Relaxed structures from a DFT study of the reaction AsH3(g) + CH3* → AsH2* + CH4(g) (exchange with a surface group; the molecule's H atom bonds to the surface group's C atom, and the rest of the molecule stays on the surface) at a surface Ga atom on otherwise clean GaP(110); a neighbouring P bears H

They can include metastable forms, forms that only their symmetry keeps from distorting, and reference structures, such as a clean host or a free molecule. Many lattices were held, and may come from another functional. Learned potentials proposed many of the starting structures, and made any amorphous part.

A slab (1 As, 1 C, 30 Ga, 19 H and 30 P atoms), relaxed in r2SCAN+rVV10 with the first 24 atoms held:
81
Lattice="11.5332 0 0 0 10.8736 0 0 0 25" pbc="T T F"
H 1.922 3.625 6
H 5.767 3.625 6
H 9.611 3.625 6
H 1.922 9.062 6
H 5.767 9.062 6
H 9.611 9.062 6
H 0 0.534 6.114
H 3.844 0.534 6.114
H 7.689 0.534 6.114
H 0 5.97 6.114
H 3.844 5.97 6.114
H 7.689 5.97 6.114
P 0 1.359 7.282
P 3.844 1.359 7.282
P 7.689 1.359 7.282
Ga 1.922 2.718 7.282
Ga 5.767 2.718 7.282
Ga 9.611 2.718 7.282
P 0 6.796 7.282
P 3.844 6.796 7.282
P 7.689 6.796 7.282
Ga 1.922 8.155 7.282
Ga 5.767 8.155 7.282
Ga 9.611 8.155 7.282
P 1.924 4.013 9.217
P 5.767 4.008 9.227
P 9.61 4.014 9.218
Ga 0.001 5.369 9.174
Ga 3.848 5.37 9.177
Ga 7.685 5.37 9.176
P 1.922 9.45 9.217
P 5.768 9.448 9.218
P 9.61 9.451 9.213
Ga 3.847 10.808 9.169
Ga 7.688 10.813 9.179
Ga 11.532 10.811 9.18
P 3.852 1.301 11.093
P 7.688 1.286 11.116
P 11.531 1.289 11.121
Ga 1.917 2.65 11.118
Ga 9.607 2.653 11.122
P 3.847 6.707 11.128
P 7.694 6.705 11.124
P 11.529 6.711 11.117
Ga 1.923 8.074 11.108
Ga 5.772 8.072 11.11
Ga 9.609 8.082 11.105
Ga 5.782 2.666 11.154
P 1.923 4.027 13.034
P 1.916 9.482 13.02
P 5.781 9.464 13.029
P 9.605 9.487 13.005
Ga 3.858 10.797 13.001
P 5.775 3.972 13.1
P 9.605 4.003 13.072
Ga 3.876 5.361 13.104
Ga 7.667 5.364 13.101
Ga 11.525 5.374 13.091
Ga 11.528 10.848 13.103
Ga 7.686 10.865 13.109
Ga 1.91 7.729 14.515
Ga 5.774 7.715 14.544
Ga 9.589 7.75 14.513
Ga 9.589 2.233 14.598
Ga 1.811 2.479 14.763
P 3.896 1.375 14.858
Ga 5.95 2.668 15.09
P 3.826 6.608 15.142
P 7.696 6.593 15.147
P 11.514 6.618 15.122
P 7.694 1.091 15.164
P 11.525 1.111 15.176
H 3.77 0.485 15.955
H 5.301 4.604 16.688
C 5.913 3.703 16.773
As 1.972 3.786 16.999
H 6.934 4.007 17.016
H 1.103 4.983 17.254
H 3.278 4.276 17.548
H 5.536 3.073 17.585
H 1.544 2.917 18.152

A slab (1 As, 1 C, 30 Ga, 19 H and 30 P atoms), relaxed in r2SCAN+rVV10 with the first 24 atoms held:
81
Lattice="11.5332 0 0 0 10.8736 0 0 0 25" pbc="T T F"
H 1.922 3.625 6
H 5.767 3.625 6
H 9.611 3.625 6
H 1.922 9.062 6
H 5.767 9.062 6
H 9.611 9.062 6
H 0 0.534 6.114
H 3.844 0.534 6.114
H 7.689 0.534 6.114
H 0 5.97 6.114
H 3.844 5.97 6.114
H 7.689 5.97 6.114
P 0 1.359 7.282
P 3.844 1.359 7.282
P 7.689 1.359 7.282
Ga 1.922 2.718 7.282
Ga 5.767 2.718 7.282
Ga 9.611 2.718 7.282
P 0 6.796 7.282
P 3.844 6.796 7.282
P 7.689 6.796 7.282
Ga 1.922 8.155 7.282
Ga 5.767 8.155 7.282
Ga 9.611 8.155 7.282
P 1.922 4.008 9.226
P 5.765 4.017 9.215
P 9.611 4.014 9.218
Ga 0.003 5.371 9.176
Ga 3.838 5.372 9.179
Ga 7.69 5.371 9.174
P 1.921 9.447 9.22
P 5.766 9.449 9.218
P 9.612 9.452 9.213
Ga 0.001 10.813 9.179
Ga 3.842 10.806 9.168
Ga 7.689 10.809 9.178
P 0.001 1.284 11.117
P 3.837 1.299 11.093
P 7.691 1.286 11.12
Ga 5.771 2.649 11.109
Ga 9.616 2.652 11.12
P 3.841 6.704 11.133
P 7.693 6.713 11.115
P 11.528 6.707 11.122
Ga 1.918 8.073 11.114
Ga 5.764 8.073 11.109
Ga 9.612 8.083 11.107
Ga 1.906 2.665 11.151
P 5.768 4.046 13.026
P 1.9 9.46 13.038
P 5.769 9.474 13.025
P 9.621 9.478 13.014
Ga 3.825 10.785 12.997
P 1.911 3.977 13.093
P 9.617 4.008 13.064
Ga 0.021 5.372 13.103
Ga 3.802 5.374 13.127
Ga 7.707 5.389 13.097
Ga 7.695 10.827 13.093
Ga 0 10.867 13.113
Ga 5.773 7.714 14.523
Ga 9.624 7.735 14.525
Ga 9.637 2.248 14.593
Ga 5.902 2.359 14.585
Ga 1.925 7.709 14.559
P 3.793 1.386 14.858
Ga 1.731 2.68 15.083
P 7.703 6.603 15.135
P 11.529 6.585 15.149
P 7.707 1.103 15.181
P 11.527 1.098 15.17
P 3.86 6.598 15.163
H 3.956 0.511 15.96
H 4.929 3.82 16.595
H 6.67 4.23 16.753
As 1.86 3.976 17.153
C 5.797 3.816 17.262
H 0.382 3.699 17.4
H 6.004 2.808 17.623
H 2.243 2.692 17.892
H 5.548 4.464 18.104

A slab (1 As, 1 C, 30 Ga, 19 H and 30 P atoms), relaxed in r2SCAN+rVV10 with the first 24 atoms held:
81
Lattice="11.5332 0 0 0 10.8736 0 0 0 25" pbc="T T F"
H 1.922 3.625 6
H 5.767 3.625 6
H 9.611 3.625 6
H 1.922 9.062 6
H 5.767 9.062 6
H 9.611 9.062 6
H 0 0.534 6.114
H 3.844 0.534 6.114
H 7.689 0.534 6.114
H 0 5.97 6.114
H 3.844 5.97 6.114
H 7.689 5.97 6.114
P 0 1.359 7.282
P 3.844 1.359 7.282
P 7.689 1.359 7.282
Ga 1.922 2.718 7.282
Ga 5.767 2.718 7.282
Ga 9.611 2.718 7.282
P 0 6.796 7.282
P 3.844 6.796 7.282
P 7.689 6.796 7.282
Ga 1.922 8.155 7.282
Ga 5.767 8.155 7.282
Ga 9.611 8.155 7.282
P 1.922 4.013 9.215
P 5.766 4.005 9.229
P 9.609 4.013 9.219
Ga 3.848 5.367 9.176
Ga 7.684 5.369 9.175
Ga 11.531 5.368 9.171
P 1.922 9.45 9.216
P 5.769 9.448 9.218
P 9.608 9.451 9.214
Ga 3.848 10.805 9.167
Ga 7.689 10.813 9.18
Ga 11.53 10.81 9.178
P 3.852 1.296 11.093
P 7.691 1.285 11.119
P 11.53 1.284 11.119
Ga 1.918 2.645 11.111
Ga 9.609 2.651 11.123
P 3.845 6.705 11.127
P 7.691 6.703 11.124
P 11.524 6.712 11.112
Ga 1.919 8.069 11.102
Ga 5.77 8.069 11.108
Ga 9.604 8.08 11.105
Ga 5.78 2.663 11.157
P 1.922 4.029 13.02
P 1.912 9.475 13.013
P 5.783 9.472 13.023
P 9.6 9.473 13.015
Ga 3.85 10.793 13.002
P 5.774 3.97 13.105
P 9.606 4.003 13.071
Ga 3.879 5.362 13.105
Ga 7.667 5.36 13.102
Ga 11.526 5.374 13.081
Ga 11.52 10.831 13.094
Ga 7.686 10.869 13.116
Ga 1.923 7.728 14.514
Ga 5.795 7.728 14.537
Ga 9.607 7.731 14.526
Ga 9.583 2.232 14.595
Ga 1.783 2.475 14.738
P 3.869 1.375 14.855
Ga 5.925 2.666 15.1
P 0.006 6.593 15.127
P 3.851 6.628 15.132
P 7.684 1.103 15.173
P 11.513 1.098 15.162
P 7.703 6.587 15.15
H 3.734 0.491 15.955
H 4.976 4.438 16.723
C 5.75 3.669 16.791
As 1.784 3.818 16.962
H 6.694 4.163 17.033
H 2.478 5.129 17.193
H 5.504 2.971 17.597
H 0.442 4.104 17.572
H 2.378 3.023 18.098

A slab (1 As, 1 C, 30 Ga, 19 H and 30 P atoms), relaxed in r2SCAN+rVV10 with the first 24 atoms held:
81
Lattice="11.5332 0 0 0 10.8736 0 0 0 25" pbc="T T F"
H 1.922 3.625 6
H 5.767 3.625 6
H 9.611 3.625 6
H 1.922 9.062 6
H 5.767 9.062 6
H 9.611 9.062 6
H 0 0.534 6.114
H 3.844 0.534 6.114
H 7.689 0.534 6.114
H 0 5.97 6.114
H 3.844 5.97 6.114
H 7.689 5.97 6.114
P 0 1.359 7.282
P 3.844 1.359 7.282
P 7.689 1.359 7.282
Ga 1.922 2.718 7.282
Ga 5.767 2.718 7.282
Ga 9.611 2.718 7.282
P 0 6.796 7.282
P 3.844 6.796 7.282
P 7.689 6.796 7.282
Ga 1.922 8.155 7.282
Ga 5.767 8.155 7.282
Ga 9.611 8.155 7.282
P 1.924 4.013 9.216
P 5.767 4.005 9.229
P 9.61 4.013 9.219
Ga 0 5.368 9.172
Ga 3.85 5.369 9.177
Ga 7.684 5.369 9.176
P 1.923 9.45 9.216
P 5.769 9.448 9.218
P 9.609 9.452 9.213
Ga 3.847 10.807 9.168
Ga 7.688 10.814 9.179
Ga 11.532 10.81 9.179
P 3.853 1.297 11.093
P 7.691 1.284 11.119
P 11.531 1.286 11.12
Ga 1.919 2.647 11.113
Ga 9.608 2.652 11.121
P 3.847 6.706 11.128
P 7.692 6.705 11.124
P 11.527 6.713 11.113
Ga 1.922 8.07 11.104
Ga 5.772 8.073 11.11
Ga 9.607 8.082 11.106
Ga 5.783 2.663 11.156
P 1.925 4.031 13.022
P 1.915 9.474 13.016
P 5.783 9.471 13.028
P 9.603 9.475 13.014
Ga 3.851 10.795 13.003
P 5.776 3.971 13.102
P 9.607 4.005 13.069
Ga 3.882 5.363 13.107
Ga 7.668 5.363 13.102
Ga 11.528 5.375 13.081
Ga 11.524 10.832 13.094
Ga 7.687 10.868 13.117
Ga 1.928 7.724 14.516
Ga 5.796 7.726 14.542
Ga 9.611 7.734 14.525
Ga 9.583 2.235 14.594
Ga 1.783 2.477 14.739
P 3.87 1.376 14.854
Ga 5.924 2.665 15.094
P 0.009 6.593 15.128
P 3.853 6.623 15.136
P 7.707 6.589 15.15
P 7.685 1.105 15.172
P 11.514 1.098 15.162
H 3.739 0.491 15.954
H 4.923 4.395 16.723
C 5.745 3.677 16.778
As 1.766 3.812 16.966
H 6.662 4.235 16.98
H 2.427 5.136 17.22
H 5.569 2.977 17.601
H 0.41 4.064 17.56
H 2.359 3.019 18.104

A slab (1 As, 1 C, 30 Ga, 19 H and 30 P atoms), relaxed in r2SCAN+rVV10 with the first 24 atoms held:
81
Lattice="11.5332 0 0 0 10.8736 0 0 0 25" pbc="T T F"
H 1.922 3.625 6
H 5.767 3.625 6
H 9.611 3.625 6
H 1.922 9.062 6
H 5.767 9.062 6
H 9.611 9.062 6
H 0 0.534 6.114
H 3.844 0.534 6.114
H 7.689 0.534 6.114
H 0 5.97 6.114
H 3.844 5.97 6.114
H 7.689 5.97 6.114
P 0 1.359 7.282
P 3.844 1.359 7.282
P 7.689 1.359 7.282
Ga 1.922 2.718 7.282
Ga 5.767 2.718 7.282
Ga 9.611 2.718 7.282
P 0 6.796 7.282
P 3.844 6.796 7.282
P 7.689 6.796 7.282
Ga 1.922 8.155 7.282
Ga 5.767 8.155 7.282
Ga 9.611 8.155 7.282
P 1.924 4.019 9.21
P 5.768 4.006 9.23
P 9.611 4.013 9.217
Ga 3.852 5.373 9.181
Ga 7.686 5.372 9.178
Ga 11.53 5.372 9.173
P 1.924 9.447 9.219
P 5.769 9.443 9.221
P 9.609 9.452 9.215
Ga 0 10.806 9.177
Ga 3.85 10.803 9.165
Ga 7.686 10.811 9.177
P 0.001 1.281 11.121
P 3.852 1.296 11.09
P 7.689 1.285 11.114
Ga 1.92 2.647 11.099
Ga 9.609 2.648 11.117
P 3.848 6.704 11.136
P 7.693 6.705 11.126
P 11.525 6.715 11.114
Ga 1.924 8.068 11.111
Ga 5.772 8.071 11.119
Ga 9.606 8.084 11.11
Ga 5.78 2.666 11.159
P 1.925 4.058 13.008
P 1.923 9.457 13.034
P 5.791 9.45 13.029
P 9.598 9.473 13.028
Ga 3.868 10.772 12.986
P 5.772 3.976 13.107
P 9.6 4.004 13.057
Ga 3.897 5.394 13.141
Ga 7.665 5.373 13.11
Ga 11.51 5.384 13.089
Ga 11.529 10.809 13.087
Ga 7.677 10.864 13.104
Ga 1.764 2.343 14.516
Ga 1.927 7.701 14.548
Ga 9.615 7.717 14.534
Ga 9.583 2.249 14.586
Ga 5.785 7.851 14.728
P 3.861 1.378 14.844
Ga 5.926 2.689 15.104
P 0 6.576 15.141
P 7.708 6.58 15.139
P 7.68 1.114 15.157
P 11.511 1.105 15.178
P 3.849 6.608 15.171
H 3.632 0.491 15.926
C 5.753 3.653 16.812
H 4.867 4.291 16.818
H 6.635 4.278 16.974
As 6.067 9.207 16.989
H 7.472 9.446 17.458
H 5.459 10.497 17.479
H 5.681 2.924 17.624
H 5.613 8.332 18.133

A slab (1 As, 30 Ga, 15 H and 30 P atoms), relaxed in r2SCAN+rVV10 with the first 24 atoms held:
76
Lattice="11.5332 0 0 0 10.8736 0 0 0 25" pbc="T T F"
H 1.922 3.625 6
H 5.767 3.625 6
H 9.611 3.625 6
H 1.922 9.062 6
H 5.767 9.062 6
H 9.611 9.062 6
H 0 0.534 6.114
H 3.844 0.534 6.114
H 7.689 0.534 6.114
H 0 5.97 6.114
H 3.844 5.97 6.114
H 7.689 5.97 6.114
P 0 1.359 7.282
P 3.844 1.359 7.282
P 7.689 1.359 7.282
Ga 1.922 2.718 7.282
Ga 5.767 2.718 7.282
Ga 9.611 2.718 7.282
P 0 6.796 7.282
P 3.844 6.796 7.282
P 7.689 6.796 7.282
Ga 1.922 8.155 7.282
Ga 5.767 8.155 7.282
Ga 9.611 8.155 7.282
P 1.919 4.007 9.226
P 5.764 4.018 9.212
P 9.609 4.013 9.219
Ga 0 5.371 9.176
Ga 3.835 5.372 9.179
Ga 7.689 5.373 9.175
P 1.919 9.448 9.219
P 5.765 9.448 9.219
P 9.61 9.45 9.215
Ga 3.841 10.805 9.169
Ga 7.689 10.808 9.178
Ga 11.53 10.812 9.177
P 3.835 1.296 11.096
P 7.69 1.284 11.12
P 11.532 1.28 11.116
Ga 5.769 2.646 11.103
Ga 9.616 2.65 11.121
P 3.838 6.705 11.13
P 7.691 6.712 11.118
P 11.526 6.708 11.123
Ga 1.914 8.075 11.115
Ga 5.762 8.071 11.111
Ga 9.609 8.083 11.11
Ga 1.904 2.661 11.151
P 5.767 4.046 13.016
P 1.901 9.459 13.044
P 5.77 9.471 13.029
P 9.621 9.472 13.025
Ga 3.827 10.787 13.005
P 1.909 3.973 13.092
P 9.616 4.006 13.062
Ga 0.019 5.369 13.103
Ga 3.797 5.371 13.12
Ga 7.706 5.386 13.099
Ga 7.696 10.823 13.093
Ga 0 10.866 13.116
Ga 5.771 7.706 14.524
Ga 9.617 7.724 14.538
Ga 9.637 2.248 14.592
Ga 5.906 2.344 14.551
Ga 1.923 7.703 14.564
P 3.799 1.395 14.869
Ga 1.728 2.685 15.088
P 7.694 6.585 15.144
P 7.705 1.107 15.185
P 11.526 1.099 15.171
P 3.859 6.587 15.159
P 11.528 6.578 15.151
H 3.974 0.51 15.961
As 1.893 3.97 17.159
H 0.416 3.716 17.43
H 2.263 2.677 17.888
